Computed values

[r2SCAN ΔSCF] non-crystalline In–Ga–Zn oxide with [In]:[Ga]:[Zn] = 1:4:1, O atom (of a hydroxyl; neighbours Ga at 1.91 Å (which has 4 O), Ga at 1.98 Å (4 O); H at 0.988 Å; 0.99 Å from the defect) at interstitial H (charge -1; as a hydroxyl; nearest metals Ga at 2.5 Å, Ga at 2.5 Å, Ga at 2.7 Å, Ga at 2.9 Å and Zn at 2.9 Å) (remark: a learned potential made the glass; metals trap two of the electrons, and in HSE06 such forms are almost never as stable as charge +1; includes a lasting rearrangement of the glass; without the cell's charged background, about 0.2 eV higher per unit of positive charge): core-level O 1s binding-energy shift (relative to its element's mean in the defect-free film) = 1.12 eV
[r2SCAN ΔSCF] non-crystalline In–Ga–Zn oxide with [In]:[Ga]:[Zn] = 3:2:1, O atom (neighbours Ga at 1.83 Å (which has 4 O), Zn at 2.07 Å (5 O), In at 2.20 Å (6 O), Ga at 2.32 Å (5 O); 2.97 Å from the defect) at interstitial H (charge -1; as H on metal; nearest metals Ga at 1.6 Å, Ga at 2.9 Å, In at 3.0 Å, Zn at 3.5 Å and Ga at 3.5 Å) (remark: not checked against measurements; a learned potential made the glass; usually not the lowest form at this charge; without the cell's charged background, about 0.2 eV higher per unit of positive charge): core-level O 1s binding-energy shift (relative to its element's mean in the defect-free film) = -0.16 eV
[r2SCAN ΔSCF] hexagonal lanthana, Y_La–Y_La complex, charge 0, atom: O with 2 Y at 2.24 to 2.33 Å and 2 La at 2.35 Å, 2.2 Å from the defect (remark: such values missed their lab check): core-level O 1s binding-energy shift (relative to the same site in the perfect crystal) = 0.02 eV, core-level O 1s binding-energy shift (relative to the mean over O's sites in the perfect crystal) = 0.15 eV, initial-state part of the O 1s shift (relative to the same site in the perfect crystal) = -0.11 eV, final-state (screening) part of the O 1s shift (relative to the same site in the perfect crystal) = 0.13 eV
[PBEsol ΔSCF on HSE06 geometries] a-SiO2/a-InGaZnO4 stack, O atom (bonded to 1 H at 0.96 Å, 2 Zn at 2.07 to 2.16 Å and 1 In at 2.32 Å; bonded to the added H; 2.7 Å into the amorphous InGaZnO4 from the interface) at an O vacancy with added H (charge +3; 3.0 Å into the amorphous InGaZnO4 from the interface) in a stack (remark: atoms' shifts narrowly missed their lab check; one small model of the interface; includes a wider rearrangement of the stack; an unsure alignment; atoms move off their sites; the passivant doesn't stay bonded at the defect): core-level O 1s binding-energy shift (relative to the same atom without the defect) = 1.70 eV, initial-state part of the O 1s shift (relative to the same atom without the defect) = 0.99 eV, final-state (screening) part of the O 1s shift (relative to the same atom without the defect) = 0.71 eV
[r2SCAN ΔSCF on HSE06 geometries] a-Al2O3/β-Ga2O3(-201), O atom (bonded to 4 Ga at 1.85 to 2.17 Å; 5.0 Å from the defect's centre; 3.4 Å into the β-Ga2O3 from the interface) at an O vacancy (charge 0; 3.1 Å into the β-Ga2O3 from the interface) in a stack (remark: atoms' shifts narrowly missed their lab check; one small model of the interface; the glass has partly ordered): core-level O 1s binding-energy shift (relative to the mean line inside the β-Ga2O3 without the defect) = 0.04 eV
[HSE06 ΔSCF on r2SCAN+rVV10 geometries] (101)-oriented α-cristobalite SiO2 with a single-silanol surface concentration of 4.9 × 10¹⁴ cm⁻², O atom (in C6H15HfO3; bonded to C and Hf; one of 3 alike) of the adsorbed product of the step O-H* + Hf(OEt)4 → O-Hf(OEt)3* + EtOH, adsorbed at a surface density of 0.61 × 10¹⁴ per cm² (remark: not checked against measurements; the product may have lower forms): core-level O 1s binding-energy shift (relative to O bonded to C and Hf in gaseous Hf(OEt)4, a mean over 4 such atoms) = -0.02 eV
[HSE06 ΔSCF on r2SCAN geometries] monoclinic zirconium dioxide (P21/c, monoclinic), Sr_Zr–H_i complex, charge -1, atom: O with 1 H at 0.98 Å, 2 Zr at 2.18 Å, 1 Sr at 2.45 Å and 1 O at 2.55 Å, 1.0 Å from the defect (remark: such values missed their lab check): core-level O 1s binding-energy shift (relative to the same site in the perfect crystal) = 1.52 eV, core-level O 1s binding-energy shift (relative to the mean over O's sites in the perfect crystal) = 1.27 eV
[r2SCAN ΔSCF on HSE06 geometries] heterostructure of SiO2 on 4H-SiC with (1-100) substrate orientation, O atom (bonded to 1 H at 1.00 Å, 1 C at 1.52 Å and 1 Si at 1.84 Å; bonded to the added H; 1.1 Å into the amorphous SiO2 from the interface) at interstitial H (charge +1; 1.3 Å into the amorphous SiO2 from the interface) in a stack (remark: atoms' shifts narrowly missed their lab check; one small model of the interface): core-level O 1s binding-energy shift (relative to the mean line inside the amorphous SiO2 without the defect) = 2.67 eV
[PBEsol ΔSCF on r2SCAN+rVV10 geometries] bare monoclinic HfO2(001), O atom (bonded to C, and to Hf of the surface) of intact adsorbed CO2, coverage 0.95 per nm² (remark: not checked against measurements; the surface is metastable, as it has a lower form): core-level O 1s binding-energy shift (relative to O bonded to C in gaseous CO2) = -3.38 eV
[r2SCAN ΔSCF] a-In-Ga-O (cation ratio In:Ga = 2:1), O atom (neighbours In at 2.12 Å (which has 6 O), In at 2.15 Å (3 O), In at 2.19 Å (6 O); 3.67 Å from the defect) at an O vacancy (charge 0; the missing O was bonded to 4 In; nearest metals In at 1.8 Å, In at 2.1 Å, In at 2.3 Å, In at 2.7 Å and Ga at 3.7 Å) (remark: not checked against measurements; a learned potential made the glass): core-level O 1s binding-energy shift (relative to its element's mean in the defect-free film) = -0.38 eV
[r2SCAN ΔSCF on HSE06 geometries] Si4O5N2 on Si(001), O atom (bonded to 2 Si at 1.62 to 1.68 Å with an angle of 129°; 2.1 Å from the defect's centre; 5.3 Å into the amorphous Si4O5N2 from the other interface) at a Si dangling bond (backed by two N and one O) with added Cl (charge 0; 4.2 Å into the amorphous Si4O5N2 from the interface) in a stack (remark: atoms' shifts narrowly missed their lab check; one small model of the interface): core-level O 1s binding-energy shift (relative to the mean line inside the amorphous Si4O5N2 without the defect) = 0.50 eV
[PBEsol ΔSCF on r2SCAN+rVV10 geometries] bare zinc-blende ZnS(110), O atom (bonded to H and C; donating an H bond to O) of intact adsorbed acetylacetone (enol), coverage 0.82 per nm² (remark: not checked against measurements): core-level O 1s binding-energy shift (relative to O bonded to H and C in gaseous Hacac) = 0.43 eV
[PBEsol ΔSCF on HSE06 geometries] Al2O3 on Si(001), O atom (bonded to 2 Si at 1.65 to 1.67 Å with an angle of 146°; 2.0 Å from the defect's centre; 0.1 Å into the Si from the interface) at a Si dangling bond (backed by two Si and one O) with added F (charge 0; 0.2 Å into the Si from the interface) in a stack (remark: atoms' shifts narrowly missed their lab check; one small model of the interface; includes this model's interface dipole): core-level O 1s binding-energy shift (relative to the mean line inside the amorphous Al2O3 without the defect) = -0.26 eV, initial-state part of the O 1s shift (relative to the mean line inside the amorphous Al2O3 without the defect) = 0.62 eV, final-state (screening) part of the O 1s shift (relative to the mean line inside the amorphous Al2O3 without the defect) = -0.88 eV
[PBEsol ΔSCF on HSE06 geometries] a-HfO2/a-InGa3Zn2O8 stack, O atom (bonded to 3 Hf at 2.01 to 2.17 Å; 3.9 Å from the defect's centre; 3.0 Å into the amorphous HfO2 from the interface) at an O vacancy with added 2 F (charge 0; 0.3 Å into the amorphous HfO2 from the interface) in a stack (remark: atoms' shifts narrowly missed their lab check; one small model of the interface): core-level O 1s binding-energy shift (relative to the same atom without the defect) = -0.54 eV, initial-state part of the O 1s shift (relative to the same atom without the defect) = -0.54 eV, final-state (screening) part of the O 1s shift (relative to the same atom without the defect) = 0.00 eV
[HSE06 ΔSCF on r2SCAN geometries] amorphous In-Ga oxide (In:Ga = 3:1), O atom (neighbours In at 2.05 Å (which has 5 O), In at 2.09 Å (5 O), In at 2.19 Å (5 O); 2.44 Å from the defect) at interstitial H (charge -1; as H on metal; nearest metals In at 1.8 Å, In at 1.9 Å, In at 2.9 Å, In at 3.2 Å and In at 3.3 Å) (remark: not checked against measurements; a learned potential made the glass; usually not the lowest form at this charge; without the cell's charged background, about 0.2 eV higher per unit of positive charge): core-level O 1s binding-energy shift (relative to its element's mean in the defect-free film) = -0.78 eV
[r2SCAN ΔSCF] a-Ga-Zn-O (cation ratio Ga:Zn = 1:1), O atom (neighbours Ga at 1.88 Å (which has 4 O), Ga at 1.91 Å (4 O), Zn at 1.91 Å (3 O); 2.35 Å from the defect) at an O vacancy (charge +2; the missing O was bonded to 1 Ga and 3 Zn; nearest metals Ga at 2.1 Å, Zn at 2.2 Å, Zn at 2.3 Å, Zn at 2.4 Å and Zn at 3.7 Å) (remark: not checked against measurements; a learned potential made the glass; without the cell's charged background, about 0.2 eV higher per unit of positive charge): core-level O 1s binding-energy shift (relative to its element's mean in the defect-free film) = 0.75 eV
[r2SCAN ΔSCF on HSE06 geometries] heterostructure of Al2O3 on 4H-SiC with (0001) substrate orientation, O atom (bonded to 2 Al at 1.74 to 1.79 Å with an angle of 116°; 3.2 Å from the defect's centre; 3.1 Å into the amorphous Al2O3 from the interface at the Si face (0001) of 4H-SiC) at an O vacancy (charge 0; 2.9 Å into the amorphous Al2O3 from the interface at the Si face (0001) of 4H-SiC) in a stack (remark: atoms' shifts narrowly missed their lab check; one small model of the interface): core-level O 1s binding-energy shift (relative to the same atom without the defect) = -0.07 eV
[HSE06 ΔSCF on r2SCAN geometries] non-crystalline In–Ga–Zn oxide with [In]:[Ga]:[Zn] = 2:1:2, O atom (of a hydroxyl; neighbours Zn at 2.07 Å (which has 4 O), In at 2.27 Å (6 O), In at 2.37 Å (6 O); H at 0.970 Å; 0.97 Å from the defect) at interstitial H (charge +1; as a hydroxyl; nearest metals Zn at 2.4 Å, In at 2.7 Å, In at 2.7 Å, In at 2.8 Å and Zn at 2.9 Å) (remark: a learned potential made the glass; without the cell's charged background, about 0.2 eV higher per unit of positive charge): core-level O 1s binding-energy shift (relative to its element's mean in the defect-free film) = 1.64 eV
[HSE06 ΔSCF on r2SCAN geometries] a-In-Zn-O (cation ratio In:Zn = 1:2), O atom (neighbours Zn at 1.93 Å (which has 4 O), In at 2.06 Å (5 O), In at 2.14 Å (6 O); 3.21 Å from the defect) at an O vacancy holding one H (charge +1; as H on metal; the missing O was bonded to 3 Zn; nearest metals Zn at 1.7 Å, Zn at 1.8 Å, Zn at 2.7 Å, Zn at 2.9 Å and Zn at 3.2 Å) (remark: not checked against measurements; a learned potential made the glass; without the cell's charged background, about 0.2 eV higher per unit of positive charge): core-level O 1s binding-energy shift (relative to its element's mean in the defect-free film) = -0.91 eV
[r2SCAN ΔSCF on HSE06 geometries] Si(001)–SiO2 interface model 3, O atom (bonded to 2 Si at 1.61 to 1.62 Å with an angle of 156°; 4.1 Å from the defect's centre; 0.3 Å into the amorphous SiO2 from the interface) at a Si vacancy with added 3 H (charge +1; 3.3 Å into the Si from the interface) in a stack (remark: atoms' shifts narrowly missed their lab check; one small model of the interface; a final state kept from drawing electrons into an empty level): core-level O 1s binding-energy shift (relative to the same atom without the defect) = 0.23 eV
[LAK ΔSCF on r2SCAN geometries] Mo(110)/monoclinic HfO2(010)/Mo(110) with an excess of 5.6 O atoms nm⁻², O atom (bonded to 2 Hf at 2.10 to 2.11 Å and 2 Mo at 2.12 to 2.18 Å; 2.6 Å from the defect's centre; 1.7 Å into the monoclinic HfO2(010) from the electrode's outer plane) at interstitial O (1.5 Å outside the electrode's outer plane) in a stack (remark: atoms' shifts narrowly missed their lab check; one small model of the interface): core-level O 1s binding-energy shift (relative to the same atom without the defect) = -0.13 eV
[r2SCAN ΔSCF] a-Ga-Zn-O (cation ratio Ga:Zn = 2:1), O atom (neighbours Ga at 1.79 Å (which has 4 O), Ga at 1.82 Å (5 O); 3.53 Å from the defect) at an O vacancy with one H 3.0 Å away (charge -1; as H on metal; the missing O was bonded to 2 Ga and 2 Zn; the metals nearest to the vacant site are Ga at 1.1 Å, Ga at 1.7 Å, Zn at 2.5 Å, Ga at 3.2 Å and Zn at 3.4 Å) (remark: not checked against measurements; a learned potential made the glass; metals trap two of the electrons; includes a lasting rearrangement of the glass; without the cell's charged background, about 0.2 eV higher per unit of positive charge): core-level O 1s binding-energy shift (relative to its element's mean in the defect-free film) = -1.00 eV
[LAK ΔSCF on r2SCAN geometries] amorphous InGaZnO4 of low density (4.75 g/cm³), hydroxyl's O at interstitial H (charge -1; with two electrons trapped on metals) (remark: a learned potential made the glass; without the cell's charged background, about 0.2 eV higher per unit of positive charge; some sites may ionize in a larger cell; some sites aren't minima in HSE06; some sites include a lasting rearrangement of the glass; most sites are probably less stable than at charge +1): core-level O 1s binding-energy shift (relative to its element's mean in the defect-free film, mean over 34 sites) = 1.21 eV, core-level O 1s binding-energy shift (relative to its element's mean in the defect-free film, lowest of 34 sites) = 0.03 eV, core-level O 1s binding-energy shift (relative to its element's mean in the defect-free film, highest of 34 sites) = 2.19 eV
[r2SCAN ΔSCF on HSE06 geometries] HfO2/Si(001) stack, O atom (bonded to 2 Si at 1.62 to 1.70 Å with an angle of 133°; 1.6 Å from the defect's centre; 0.1 Å into the Si from the interface) at a Si dangling bond (backed by two Si and one O) (charge +1; 0.9 Å into the Si from the interface) in a stack (remark: atoms' shifts narrowly missed their lab check; one small model of the interface; includes this model's interface dipole): core-level O 1s binding-energy shift (relative to the mean line inside the amorphous HfO2 without the defect) = 1.53 eV
[PBEsol ΔSCF on HSE06 geometries] a-Al2O3/a-SiO2 stack, O atom (bonded to 4 Al at 1.82 to 1.99 Å; 4.8 Å from the defect's centre; 1.6 Å into the amorphous Al2O3 from the interface) at an O vacancy with added 2 F (charge 0; 1.8 Å into the amorphous Al2O3 from the interface) in a stack (remark: atoms' shifts narrowly missed their lab check; one small model of the interface; includes a wider rearrangement of the stack): core-level O 1s binding-energy shift (relative to the same atom without the defect) = 0.45 eV, initial-state part of the O 1s shift (relative to the same atom without the defect) = 0.33 eV, final-state (screening) part of the O 1s shift (relative to the same atom without the defect) = 0.12 eV
[LAK ΔSCF on r2SCAN geometries] Ga2O3 (amorphous), O atom (of a hydroxyl; neighbours Ga at 1.87 Å (which has 4 O), Ga at 1.98 Å (5 O); H at 0.967 Å; 0.97 Å from the defect) at interstitial H (charge +1; as a hydroxyl; nearest metals Ga at 2.4 Å, Ga at 2.4 Å, Ga at 2.8 Å, Ga at 3.0 Å and Ga at 3.3 Å) (remark: a learned potential made the glass; without the cell's charged background, about 0.2 eV higher per unit of positive charge): core-level O 1s binding-energy shift (relative to its element's mean in the defect-free film) = 1.88 eV
[r2SCAN ΔSCF on HSE06 geometries] a-HfO2/a-SiO2 stack, added O atom (bonded to 4 Hf at 2.09 to 2.29 Å; 1.8 Å into the amorphous HfO2 from the interface) at interstitial O (charge 0; 1.8 Å into the amorphous HfO2 from the interface) in a stack (remark: atoms' shifts narrowly missed their lab check; one small model of the interface; includes a wider rearrangement of the stack; atoms move off their sites): core-level O 1s binding-energy shift (relative to the mean line inside the amorphous HfO2 without the defect) = 0.42 eV
[r2SCAN ΔSCF] non-crystalline In–Ga–Zn oxide with [In]:[Ga]:[Zn] = 1:1:4, O atom (neighbours Zn at 1.94 Å (which has 4 O), Ga at 1.99 Å (4 O), Zn at 2.09 Å (4 O), In at 2.16 Å (5 O); 2.35 Å from the defect) at an O vacancy holding one H (charge +1; as H on metal; the missing O was bonded to 2 Ga and 2 Zn; nearest metals Ga at 1.8 Å, Ga at 1.9 Å, Zn at 2.5 Å, Zn at 2.7 Å and Zn at 3.3 Å) (remark: not checked against measurements; a learned potential made the glass; includes a lasting rearrangement of the glass; without the cell's charged background, about 0.2 eV higher per unit of positive charge): core-level O 1s binding-energy shift (relative to its element's mean in the defect-free film) = 0.43 eV
[r2SCAN ΔSCF on r2SCAN+rVV10 geometries] bare Ta(110), O atom (bonded to C; one of 2 alike) of intact adsorbed Mo(CO)6, coverage 0.81 per nm² (remark: not checked against measurements; a charge-transfer final state, so the main line may lie higher): core-level O 1s binding-energy shift (relative to O bonded to C in gaseous hexacarbonylmolybdenum, after adding the adsorbate-free surface's work function) = -2.58 eV, final-state (screening) part of the O 1s shift (relative to O bonded to C in gaseous hexacarbonylmolybdenum, after adding the adsorbate-free surface's work function) = -2.20 eV
[LAK ΔSCF on r2SCAN geometries] amorphous In-Ga-Zn oxide (In:Ga:Zn = 3:1:1), O atom (neighbours Ga at 1.90 Å (which has 4 O), In at 2.08 Å (5 O), In at 2.19 Å (6 O); 2.47 Å from the defect) at interstitial H (charge -1; as H on metal; nearest metals Zn at 1.6 Å, Ga at 1.8 Å, In at 3.1 Å, In at 3.3 Å and In at 3.3 Å) (remark: not checked against measurements; a learned potential made the glass; usually not the lowest form at this charge; without the cell's charged background, about 0.2 eV higher per unit of positive charge): core-level O 1s binding-energy shift (relative to its element's mean in the defect-free film) = -0.63 eV
[PBEsol ΔSCF on r2SCAN geometries] α-aluminum oxide (R-3c, rhombohedral), La_Al–La_Al complex, charge 0, atom: O with 2 Al at 1.79 to 1.92 Å and 2 La at 2.14 to 2.39 Å, 2.1 Å from the defect (remark: such values missed their lab check): core-level O 1s binding-energy shift (relative to the perfect crystal) = -1.10 eV
[LAK ΔSCF on r2SCAN geometries] amorphous ZrO2 between Pt(111) electrodes, O atom (bonded to 3 Zr at 2.02 to 2.52 Å; 4.4 Å into the amorphous ZrO2 from the electrode's outer plane) in a stack (remark: atoms' shifts narrowly missed their lab check; one small model of the interface; the shift's zero is unsure by a few tenths of an eV): core-level O 1s binding-energy shift (relative to the mean line 3 to 5.5 Å from the metal in the amorphous ZrO2) = -0.32 eV